First-principles data

Mo₂S₃Se [Pmc2₁, No. 26], 2D slab, 3L
functional: rVV10
remark: doubtful
ionization potential (IP): 5.86 eV

Ta₃RhCo₈ [P2/m, No. 10], substitutional Nb on the Ta site (next to 10 Co and 2 Rh), 1 out of 6
functional: r²SCAN
mean density of states in a window of roughly ±0.4 eV centred on E_F: 0.804 states/eV per atom

NbWMo₄ (1 0 0) [Cmm2, No. 35], 4.7 Å thick film
functional: mBEEF
work function Φ: 3.91 eV

mercury tetraborate [Pmn2₁, No. 31], substitutional Si on the B site (site 2 of 2), 1 out of 16
functional: BLYP
remark: doubtful: it includes the strain energy of another functional's geometry
ΔE_sub: 0.20 eV

Pb3S2Se [Immm], (001) surface, 12.7 Å film
functional: LDA
remark: doubtful: it includes the strain energy of another functional's geometry
γ_surf: 0.55 J m⁻²

AcCuF₆ (112̄0) [R3̄m, No. 166], 7.1 Å thick film
functional: PBEsol
electron affinity (EA): 7.89 eV

Y2FeGa6 [Fm-3m], (111) surface, 4.9 Å film
functional: PBEsol
mean density of states in a window of roughly ±0.2 eV centred on E_F: 0.463 states/eV per atom
maximum local spin moment: 1.994 Bohr magnetons

LaNiRuGe₂ [I4̄m2, No. 119]
functional: HSE06
mean density of states in a window of roughly ±0.2 eV centred on E_F: 0.293 states/eV per atom

YPt3As [I4mm], (100) surface, 10.0 Å film
functional: r2SCAN+SOC
work function Φ: 4.01 eV

Sc₃Cu₂Ga₉ [C2/m, No. 12], substitutional Y on the Sc site (next to 2 Cu and 10 Ga), 1 out of 6
functional: HSE06
mean density of states in a window of roughly ±0.4 eV centred on E_F: 0.284 states/eV per atom

Ba₃Mg₂ [P4/mmm, No. 123]
functional: HSE03
theoretical bandgap energy: 0.00 eV

Pt₄AuCu (1 1 0) [P4/mmm, No. 123], 3.9 Å thick film
functional: vdW-DF3-opt2
remark: doubtful: it includes the strain energy of another functional's geometry
γ_surf: 2.10 J m⁻²